First-principles data

[DFT-LDA] BaCd (Pm-3m), (1 1 0) surface, 11.7 Å thick film: electronic DOS in a window of about ±0.2 eV centered on the Fermi energy = 0.907 states/eV per atom
[r2SCAN meta-GGA] Ni5PdPt2 (R3m) (remark: doubtful: it includes the strain energy of another functional's geometry): formation energy per atom = 0.0 eV atom⁻¹
[r2SCAN meta-GGA] MoSi (P4/nmm), H_i×, 32-atom simulation cell: electronic DOS in a window of about ±0.4 eV centered on the Fermi energy = 0.337 states/eV per atom
[r2SCAN meta-GGA] Au3V2 (P4/nmm) (remark: doubtful): volume per atom = 16 Å^3/atom